DFT results

[the study of doping limits (r2SCAN+rVV10, against HSE06's band edges)] ZnBe2Te3 (space group Cc): n-type doping limit (E_CBM − E_F) = 0.86 eV, VBM-referenced Fermi energy at the hole-doping limit = -0.84 eV, lesser of the p-type doping limit above E_V and the n-type doping limit below E_C = -0.84 eV
[the study of doping limits (r2SCAN, against HSE06's band edges)] orthorhombic BiInTe (space group Pnma): n-type doping limit (E_CBM − E_F) = -0.12 eV, VBM-referenced Fermi energy at the hole-doping limit = -0.14 eV
[the study of doping limits (r2SCAN, against HSE06's band edges)] cubic RaZrO3 (space group Pm-3m): n-type doping limit (E_CBM − E_F) = -0.71 eV, VBM-referenced Fermi energy at the hole-doping limit = 0.92 eV
[the study of doping limits (r2SCAN+rVV10, against HSE06's band edges)] β-As2Te3 (space group R-3m): n-type doping limit (E_CBM − E_F) = 0.282 eV, VBM-referenced Fermi energy at the hole-doping limit = -0.14 eV
[the study of doping limits (r2SCAN+rVV10, against HSE06's band edges)] monoclinic CuAuIn2Te2Se2 (space group C2): n-type doping limit (E_CBM − E_F) = 0.29 eV, VBM-referenced Fermi energy at the hole-doping limit = 0.08 eV
[the study of doping limits (r2SCAN+rVV10, against HSE06's band edges)] MgGeP2 (space group I-42d): n-type doping limit (E_CBM − E_F) = 0.16 eV, VBM-referenced Fermi energy at the hole-doping limit = 0.38 eV
[the study of doping limits (r2SCAN, against HSE06's band edges)] trigonal Mg2ZnAs2 (space group P3m1): n-type doping limit (E_CBM − E_F) = 0.20 eV, VBM-referenced Fermi energy at the hole-doping limit = -0.38 eV, max(n-type doping limit below CBM, p-type doping limit above VBM) = 0.20 eV
[the study of doping limits (r2SCAN, against HSE06's band edges)] Ca3BN3 (space group P4/mmm): n-type doping limit (E_CBM − E_F) = -0.76 eV, VBM-referenced Fermi energy at the hole-doping limit = -0.01 eV
[the study of doping limits (r2SCAN, against HSE06's band edges)] rhombohedral MgIn2N2 (space group R-3m): n-type doping limit (E_CBM − E_F) = -0.56 eV, VBM-referenced Fermi energy at the hole-doping limit = 0.37 eV
[the study of doping limits (r2SCAN, against HSE06's band edges)] LaP5 (space group P21/m): n-type doping limit (E_CBM − E_F) = -0.904 eV
[the study of doping limits (r2SCAN, against HSE06's band edges)] trigonal Cs2Ga2Sb2O7 (space group P-3m1): n-type doping limit (E_CBM − E_F) = 0.71 eV
[the study of doping limits (r2SCAN+rVV10, against HSE06's band edges)] Li2ZrN2 (space group P-3m1): n-type doping limit (E_CBM − E_F) = 0.03 eV